DFT results

a-InGaZnO<sub>4</sub>, In atom (bonded to 5 O; 2.10 Å from the defect) at an O vacancy (charge +2; the missing O was bonded to 1 In, 1 Ga and 1 Zn; nearest metals In at 2.1 Å, Zn at 2.2 Å, Ga at 2.4 Å, Zn at 2.9 Å and Zn at 3.0 Å) / r2SCAN (remark: not checked against measurements; a learned potential made the glass; without the cell's charged background, about 0.2 eV higher per unit of positive charge; with the core hole its sign may differ) / initial-state In 1s binding-energy shift (relative to its element's mean in the defect-free film): 0.11 eV / initial-state In 1s binding-energy shift (relative to the same atom without the defect): 0.04 eV